Computed values

## hawleyite (CdS), point defect Fe$_{Cd}$
r²SCAN with HSE06 band edges results
remark: this method missed its lab check
highest stable charge: 1 e
lowest stable charge: 0.00 e

## amorphous InGaZnO$_{4}$ with a low mass density of 4.75 g cm⁻³, In atom (bonded to 5 O; 3.81 Å from the defect) at an O vacancy (charge +2; the missing O was bonded to 3 In and 1 Ga; nearest metals In at 2.4 Å, In at 2.6 Å, Ga at 2.7 Å, In at 3.0 Å and Zn at 3.6 Å)
HSE06 on r²SCAN geometries results
remark: such values missed their lab check, which had only other elements; a learned potential made the glass; the structure isn't a minimum in HSE06; includes a lasting rearrangement of the glass
quadrupole coupling C_Q of ¹¹⁵In: 392 MHz

## rutile SnO2 in P42/mnm, Ga on Sn's site, charge -1, no free-carrier scattering, 1e20 defects/cm³, averaged over directions
HSE06 (partly with r²SCAN force constants) + T-matrix and Boltzmann transport results
remark: the same calculation in r2SCAN missed its lab check on dopants that give free carriers; the defect's scattering is probably a little low
lattice thermal conductivity at 300 K (with only the defect's force-constant change): 42.0 W/(m K)

## monoclinic HfO2 in P21/c, W on Hf's site, charge -2, spin 1, about C1 symmetry, nucleus: O with 3 Hf at 2.14 to 2.20 Å and 1 W at 2.36 Å, 2.36 Å from the atom with the most spin
HSE06 results
remark: this charge is never the stable one
net p spin on the atom (in its PAW sphere): 0.011 electrons